[PBEsol] low-cristobalite SiO2(101) (single-silanol coverage: 4.9 nm⁻²), band of the bend of OH bonded to Si (mixed with the motion of the slab's own bonds; the lower in wavenumber of 2 such; one mode per cell) at the reacting site after the step O-HfBr3* + NH3 → O-HfBr2(NH2)* + HBr (earlier: HfBr4 binds at O-H and loses Br as HBr), in-plane cell area of 1.6 nm² (remark: not checked against measurements; another conformer than in r2SCAN+rVV10; the product may have lower forms; less sure, as it couples to atoms that were held): out-of-plane IR intensity per cell = 87 km/mol